DFT results

Q: What does DFT (r2SCAN) give for Ba3 Nb2 O9 Sc1 (P3̄m1)?
A: The O 2p orbital occupancy per atom is 5.0 and the centroid of the occupied O 2p PDOS (EF = 0) is -5.23 eV.

Task: estimate the DFT (r2SCAN) result for Pd9 Sb1 Sc2 (P4/mmm).
Answer: ΔHf -0.7 eV per atom

Q: What does r²SCAN+rVV10 give for H1 Ir1 S2 (R3m)?
A: The electron density-of-states effective mass is 1.7 mₑ, the effective conduction band density of states (300 K) is 5.5e+19 per cm³, the energy separation between the two lowest conduction bands is 1.37 eV, the hole eff. mass is 1.0 mₑ, the valence band DOS mass is 4.4 mₑ and the effective density of states in the valence band at room temperature is 2.3e+20 per cm³.

Q: What does r²SCAN+SOC give for TiCoPdZn (P4mm)?
A: The Ti orbital magnetic moment (spin quantization axis along c) is -0.006 μB, the Co orbital magnetic moment (spin quantization axis along c) is 0.040 μB, the Pd orbital magnetic moment (spin quantization axis along c) is -0.002 μB, the orbital moment μL of Ti for spins parallel to the a axis is -0.006 μB, the orbital moment μL of Co for spins parallel to the a axis is 0.043 μB and the orbital moment μL of Pd for spins parallel to the a axis is 0.002 μB.